When Si3GeSn2 in P3m1 is calculated with PBEsol, the mean atomic volume is 25.0 Å^3/atom.